[r²SCAN + T-matrix and Boltzmann transport] zinc-blende GaAs [F-43m], interstitial Fe, charge +1, 3 unpaired electrons, no free-carrier scattering, 1e20 defects/cm³ (remark: this method missed its lab check on dopants that give free carriers; the defect's scattering is probably a little low; leaves out scattering by the defect's spin or reorientation): reduction of the lattice thermal conductivity at 300 K = 45 %, added thermal resistivity at 300 K = 19 m K/kW
[HSE06] Hf3Ni4Ge4 [Immm], r2SCAN structure, axes a < b < c: ballistic conductance per area (across the (001) plane) = 0.153 ×10¹⁵ S/m², ballistic conductance per area (across the (100) plane) = 0.256 ×10¹⁵ S/m², ballistic conductance per area (across the (010) plane) = 0.196 ×10¹⁵ S/m², ballistic conductance per area (across the (110) plane) = 0.244 ×10¹⁵ S/m², ballistic conductance per area (across the (101) plane) = 0.254 ×10¹⁵ S/m², ballistic conductance per area (across the (011) plane) = 0.201 ×10¹⁵ S/m²